First-principles data

With GGA-PBEsol, we obtain for ordered Ta0.5Nb0.5Mo3 [P4/mmm, no. 123] (biaxially strained by +2% in the (100) plane, cell otherwise fixed) (remark: without LO-TO splitting) a highest-frequency Γ mode without LO–TO splitting of 243 cm^-1.